Computed values

We ran r2SCAN on r2SCAN+rVV10 geometries on Y_Ga substitutional defect at the 180° DW on (10$\bar{1}$0) in wz-GaN (zigzag inversion domain boundary (IDB*), charge state q = 0, one defect per 99 Å² of wall) (remark: not checked against measurements) and found that its defect–wall interaction energy, with attraction counted as positive is 0.140 eV and its defect energy offset between the two domains, magnitude is 0.000 eV.
We ran r2SCAN+rVV10 on polar orthorhombic Pca2₁ HfO$_{2}$ with Y on an Hf site paired with a vacant O site at the 180° domain wall on (010) (tetragonal distortion in antiphase across a Pbca-like boundary, polar layers not offset, net charge +1, pair at nonpolar parent coordinates (0, 0, 0) and (0.25, -0.25, -0.25), O site of coordination number 3, 53 Å² of boundary per pair) (remark: not checked against measurements; uncorrected for its images' field, which can attract the wall) and found that its defect–wall interaction energy, with attraction counted as positive is 0.004 eV and its defect energy offset between the two domains, magnitude is 0.237 eV.
When polar orthorhombic Pca2₁ HfO$_{2}$ with Al on an Hf site paired with a vacant O site at the 180° domain wall on (110) (with the tetragonal pattern reversed and the polar layers in register, charge +1, defect at (0, 0, 0) and (0.25, -0.25, 0.25) of the non-polar parent's cell, 3-fold O site, one defect per 73 Å² of wall) is calculated with r2SCAN on r2SCAN+rVV10 geometries (remark: not checked against measurements; uncorrected for its images' field, which can attract the wall), the defect–wall interaction energy, with attraction counted as positive is 0.817 eV and the defect energy offset between the two domains, magnitude is 0.001 eV.
We ran r2SCAN+rVV10 on a vacancy of O at the 180° domain wall on (100) in polar orthorhombic (Pca21) ZrO2 (with the tetragonal pattern reversed and the polar layers in register, charge 0, defect at (0.25, 0.75, 0.25) of the non-polar parent's cell, 3-fold O site, one defect per 51 Å² of wall) (remark: not checked against measurements; the wall slides freely from some places) and found that its defect–wall interaction energy, with attraction counted as positive is 0.328 eV.
We ran PBEsol on r2SCAN+rVV10 geometries on the Gd-for-Hf substitution at a (011)-plane 90° domain wall with head-to-tail polarization in the Pca2_1 phase of HfO$_{2}$ (twin domains related by (a,c,b), b and c interchanged, defect charge -1, site (0, 0, 0) of the nonpolar parent cell, 74 Å² of wall per defect) (remark: not checked against measurements; the periodic cell distorts the wall's potential step; the wall slides freely from some places; uncorrected for its images' field, which can attract the wall) and found that its defect–wall interaction energy, with attraction counted as positive is 0.037 eV.
We ran LDA on r2SCAN+rVV10 geometries on the B-for-Al and O-for-N co-substitution pair at the (11$\bar{2}$0) 180° domain wall of wurtzite-structure AlN (inversion domain boundary of armchair type, boundary area per complex 107 Å², charge state +1, constituents at (0.333, 0.667, 0) and (-0.333, 0.333, 0) in the nonpolar reference structure) (remark: not checked against measurements; uncorrected for its images' field, which can attract the wall) and found that its defect–wall interaction energy, with attraction counted as positive is 0.437 eV and its defect energy offset between the two domains, magnitude is 0.000 eV.
When a missing O atom at the (010) 180° domain wall of ferroelectric orthorhombic HfO$_{2}$ (space group Pca2₁) (q = +2, O site (CN 3), defect at frac. coords. (0.25, 0.75, 0.25) of the nonpolar parent, Pbca-type DW with tetragonal mode flipped and polar layers in register, DW area 53 Å²/defect) is calculated with LDA on r2SCAN+rVV10 geometries (remark: not checked against measurements; uncorrected for its images' field, which can attract the wall), the defect–wall interaction energy, with attraction counted as positive is -0.003 eV and the defect energy offset between the two domains, magnitude is 0.000 eV.
We ran LDA on r2SCAN+rVV10 geometries on Ce_Al substitutional defect at the 180° DW on (10$\bar{1}$0) in wz-AlN (zigzag inversion domain boundary (IDB*), charge state q = +1, one defect per 93 Å² of wall) (remark: not checked against measurements; uncorrected for its images' field, which can attract the wall) and found that its defect–wall interaction energy, with attraction counted as positive is 0.112 eV and its defect energy offset between the two domains, magnitude is 0.000 eV.
We ran LDA on r2SCAN+rVV10 geometries on W in place of Hf at the 180° domain wall on (010) in polar orthorhombic (Pca21) Hf0.5Zr0.5O2 (with the tetragonal pattern kept and the polar layers in register, cations ordered in planes that alternate along c, charge +2, defect at (0, 0, 0) of the non-polar parent's cell, one defect per 53 Å² of wall) (remark: not checked against measurements; the wall slides freely from some places; uncorrected for its images' field, which can attract the wall) and found that its defect–wall interaction energy, with attraction counted as positive is 0.535 eV.
We ran PBEsol on r2SCAN+rVV10 geometries on a proton bound to O at the head-to-tail 90° domain wall on (011) in polar orthorhombic (Pca21) HfO2 (a twin that exchanges b and c, by the operation (a,c,b), charge +1, defect at (0.25, 0.75, 0.75) of the non-polar parent's cell, 3-fold O site, one defect per 74 Å² of wall) (remark: not checked against measurements; the periodic cell distorts the wall's potential step; the wall slides freely from some places; the wall is held partway through a step, so it depends on the defects' spacing; uncorrected for its images' field, which can attract the wall) and found that its defect–wall interaction energy, with attraction counted as positive is 0.299 eV.
We ran r2SCAN+rVV10 on Ga in place of Zn at the 180° domain wall on (11-20) in wurtzite ZnO (the armchair inversion boundary, charge +1, one defect per 116 Å² of wall) (remark: not checked against measurements; uncorrected for its images' field, which can attract the wall) and found that its defect–wall interaction energy, with attraction counted as positive is 0.034 eV and its defect energy offset between the two domains, magnitude is 0.000 eV.
When Nd replacing Al at the 180° (112̄0) DW in wurtzite-phase AlN (the armchair inversion boundary, charge 0, one defect per 107 Å² of wall) is calculated with r2SCAN+rVV10 (remark: not checked against measurements), the defect–wall interaction energy, with attraction counted as positive is 0.044 eV and the defect energy offset between the two domains, magnitude is 0.000 eV.
We ran LDA on r2SCAN+rVV10 geometries on Co_Zn substitutional defect at the 180° DW on (21$\bar{3}$0) in wz-ZnO (IDB*-type boundary kinked every 2½ cells, advancing by displacement of its kinks, defect in the 0 charge state, 89 Å² of wall per defect) (remark: not checked against measurements; one structure has almost no gap) and found that its defect–wall interaction energy, with attraction counted as positive is 0.036 eV and its defect energy offset between the two domains, magnitude is 0.000 eV.
We ran LDA on r2SCAN+rVV10 geometries on C in place of N at the 180° domain wall on (21-30) in wurtzite AlN (an IDB* with a kink every 2½ cells, whose step moves those kinks, charge -1, one defect per 123 Å² of wall) (remark: not checked against measurements; uncorrected for its images' field, which can attract the wall) and found that its defect–wall interaction energy, with attraction counted as positive is 0.012 eV and its defect energy offset between the two domains, magnitude is 0.000 eV.
We ran r2SCAN+rVV10 on ferroelectric Pca21 HfO$_{2}$ with the La_Hf–V_O pair at a head-to-tail 90° (011) domain wall (a twin that exchanges b and c, by the operation (a,c,b), charge +1, defect at (0, 0, 0) and (0.25, -0.25, -0.25) of the non-polar parent's cell, 3-fold O site, one defect per 74 Å² of wall) (remark: not checked against measurements; the periodic cell distorts the wall's potential step; the wall slides freely from some places; uncorrected for its images' field, which can attract the wall) and found that its defect–wall interaction energy, with attraction counted as positive is 0.683 eV.
We ran PBEsol on r2SCAN+rVV10 geometries on polar orthorhombic Pca2₁ ZrO$_{2}$ with La on an Zr site paired with a vacant O site at the 180° domain wall on (100) (with the tetragonal pattern reversed and the polar layers in register, charge +1, defect at (0, 0, 0) and (0.25, -0.25, 0.25) of the non-polar parent's cell, 3-fold O site, one defect per 51 Å² of wall) (remark: not checked against measurements; the wall slides freely from some places; uncorrected for its images' field, which can attract the wall) and found that its defect–wall interaction energy, with attraction counted as positive is 1.297 eV.